DFT results

At the PBE level, cubic perovskite KNiF3 in Pm-3m (-1.2% uniaxial strain along [110]) shows a theoretical density of 3.873 g/cm^3, an average nearest-neighbor distance ⟨dNN⟩ of 2.185 Å, a shortest K–neighbor distance in the first coordination shell of 2.832 Å, a longest K bond length in the first coordination shell of 2.882 Å and an avg. transverse strain εT of 0.381 %. Experiment gives unstrained KNiF3 (perovskite, Pm-3m) a density of 3.99 g/cm³.